Computed values

We ran DFT (r2SCAN) on cubic stannous tungstate and found that its self-trapped hole (STH) binding energy is 0.94 eV and its self-trapped hole level depth is 2.54 eV.